r2SCAN gives CrBiTe2 (R-3m) (at 1.5 GPa) a net magnetic moment μ of 0.00 μ_B/atom.